Computed values

At the AM05 level, Pb substituting for Sb in Y3Sb2S (space group P-3m1) (1 in 8) shows a DOS near E$_{F}$ (about ±0.4 eV) of 0.311 states/eV per atom. At the r²SCAN level, LaAg9Zn3 (space group P-1) shows a DOS near E$_{F}$ (about ±0.4 eV) of 0.380 states/eV per atom. At the HSE06+D3(BJ) level, a neutral selenium vacancy (site 4 of 4) in Pt$_{5}$S$_{5}$Se$_{4}$Te (space group P3m1, trigonal) (45-site supercell) shows a DOS near E$_{F}$ (about ±0.4 eV) of 0.205 states/eV per atom. At the GGA-PBEsol level, chromium sulfide (Cr$_{5}$S$_{8}$) (space group C2/m, monoclinic) (remark: not the ground state) shows a DOS near E$_{F}$ (about ±0.4 eV) of 0.469 states/eV per atom, a spin polarization near the Fermi level of 40.23 % and a maximum local spin moment of 2.476 μB. According to GGA-PBEsol, a neutral nickel vacancy in Ni$_{4}$AuAl$_{3}$ intermetallic (space group P4/mmm, tetragonal) (32-site supercell) has a DOS near E$_{F}$ (about ±0.4 eV) of 0.469 states/eV per atom. At the vdW-DF3-opt1 level, substitutional germanium on the antimony site in Ti$_{4}$C$_{2}$SbP (space group P-6m2, hexagonal) (1 out of 4) shows a DOS near E$_{F}$ (about ±0.4 eV) of 0.469 states/eV per atom. At the MGGAC level, substitutional lead on the titanium site in L12 Al$_{3}$Ti (1 out of 8) shows a DOS near E$_{F}$ (about ±0.4 eV) of 0.492 states/eV per atom. At the HSE level, La substituting for Ba in Ba2CuGa3Ge4 (space group P-4m2) (25% La) (remark: doubtful) shows a DOS near E$_{F}$ (about ±0.4 eV) of 0.277 states/eV per atom. According to r²SCAN, Pd$_{13}$Pt$_{2}$Au$_{18}$ intermetallic (space group P1, triclinic) (close dopant pair) has a DOS near E$_{F}$ (about ±0.4 eV) of 0.680 states/eV per atom. At the HSE level, the neutral indium self-interstitial in BaZnIn intermetallic (space group C2/m, monoclinic) (24-site supercell) shows a DOS near E$_{F}$ (about ±0.4 eV) of 0.447 states/eV per atom. According to HSE, a neutral Al vacancy (site 3 of 3) in Ni6GaAl5 (space group Cmmm) (36-atom cell) has a DOS near E$_{F}$ (about ±0.4 eV) of 0.345 states/eV per atom. According to HSE, substitutional arsenic on the platinum site in fluorite-type In$_{2}$Pt (1 out of 8) has a DOS near E$_{F}$ (about ±0.4 eV) of 0.273 states/eV per atom. At the r²SCAN level, a neutral cobalt vacancy in barium cobalt silver nitride (Ba$_{2}$CoAgN) (space group P4/mmm, tetragonal) (30-site supercell) (remark: doubtful) shows a DOS near E$_{F}$ (about ±0.4 eV) of 0.413 states/eV per atom, a spin polarization near the Fermi level of -1.77 %, a net spin magnetisation per cell of 2.21 μB and a maximum local spin moment of 1.381 μB. At the r²SCAN level, substitutional selenium on the sulfur site (6-fold site) in scandium zirconium sulfide (Sc$_{6}$ZrS$_{8}$) (space group Fm-3m, cubic) (1 out of 32) shows a DOS near E$_{F}$ (about ±0.4 eV) of 0.512 states/eV per atom. At the HISS level, In$_{4}$N$_{2}$PAs (space group P3m1, trigonal) shows a DOS near E$_{F}$ (about ±0.4 eV) of 0.060 states/eV per atom. According to PBEsol+SOC, Co2CuAl2 (space group I4/mmm) has a DOS near E$_{F}$ (about ±0.4 eV) of 0.739 states/eV per atom, a maximum local spin moment of 1.206 μB and a highest atom-resolved orbital moment m$_{L}$ in absolute value of 0.043 μB. According to r2SCAN+rVV10, a neutral Se vacancy (site 1 of 5) in NbW3S3Se5 (space group Pm) (24-atom cell) (remark: doubtful: the average over energy may be far from the value at the Fermi level itself, and can even change the other way) has a DOS near E$_{F}$ (about ±0.4 eV) of 0.153 states/eV per atom. At the GGA-PBEsol level, Au3InBi2 (space group Cmcm) shows a DOS near E$_{F}$ (about ±0.4 eV) of 0.367 states/eV per atom. According to HSE12s, Se substituting for S in Y8BTe4S3 (space group R-3m) (1 in 6) has a DOS near E$_{F}$ (about ±0.4 eV) of 0.283 states/eV per atom. At the HSE level, Sc2Pd2Ge3 (space group P21/m) shows a DOS near E$_{F}$ (about ±0.4 eV) of 0.368 states/eV per atom. At the HSE12s level, substitutional niobium on the hafnium site (6-fold site) in Ti2Ni-type RhHf$_{2}$ (1 out of 16) shows a DOS near E$_{F}$ (about ±0.4 eV) of 0.668 states/eV per atom. At the r2SCAN+D3(BJ)-ATM+SOC level, a neutral molybdenum-on-tungsten antisite defect (next to 6 Ag, 2 Ir and 4 W) in WMoIrAg intermetallic (space group Pmm2, orthorhombic) (32-site supercell) shows a DOS near E$_{F}$ (about ±0.4 eV) of 0.711 states/eV per atom. At the AM05 level, substitutional platinum on the nickel site in half-Heusler BiNiZr (1 out of 8) shows a DOS near E$_{F}$ (about ±0.4 eV) of 0.709 states/eV per atom. According to HSE, Ba$_{2}$SrPd$_{4}$Sn$_{3}$ intermetallic (space group P-4m2, tetragonal) has a DOS near E$_{F}$ (about ±0.4 eV) of 0.497 states/eV per atom. At the GGA-PBEsol level, a neutral nickel vacancy (next to 12 Ni) in Ni$_{4}$Zn intermetallic (space group R-3m, rhombohedral) (35-site supercell) shows a DOS near E$_{F}$ (about ±0.4 eV) of 1.277 states/eV per atom, a spin polarization near the Fermi level of -43.93 %, a net spin magnetisation per cell of 11.3 μB and a maximum local spin moment of 0.635 μB. At the PBEsol+D3(BJ) level, C substituting for O (next to 2 Cu) in Sr2CuO3 (space group Immm) (16.7% C) shows a DOS near E$_{F}$ (about ±0.4 eV) of 0.371 states/eV per atom. At the vdW-DF2 level, HfRhNi$_{4}$ intermetallic (space group F-43m, cubic) shows a DOS near E$_{F}$ (about ±0.4 eV) of 1.599 states/eV per atom. At the HISS level, tantalum silicide (TaSi$_{2}$) (space group P3$_{1}$12, trigonal) shows a DOS near E$_{F}$ (about ±0.4 eV) of 0.233 states/eV per atom. At the r2SCAN+D3(BJ) level, substitutional antimony on the arsenic site in La$_{2}$AsSe (space group Pmmn, orthorhombic) (1 out of 8) shows a DOS near E$_{F}$ (about ±0.4 eV) of 0.398 states/eV per atom. At the GGA-PBEsol level, substitutional arsenic on the iron site (next to 4 Fe and 4 Si) in D03 Fe$_{3}$Si (1 out of 24) shows a DOS near E$_{F}$ (about ±0.4 eV) of 0.819 states/eV per atom, a spin polarization near the Fermi level of 14.33 %, a net spin magnetisation per cell of 36.74 μB and a maximum local spin moment of 2.524 μB. According to r²SCAN, substitutional antimony on the tin site (next to 4 Sn and 2 Te) in tin telluride (Sn$_{3}$Te) (space group P4/mmm, tetragonal) (1 out of 24) has a DOS near E$_{F}$ (about ±0.4 eV) of 0.415 states/eV per atom. According to HSE, YGaAl$_{2}$ intermetallic (space group P4/mmm, tetragonal) has a DOS near E$_{F}$ (about ±0.4 eV) of 0.299 states/eV per atom.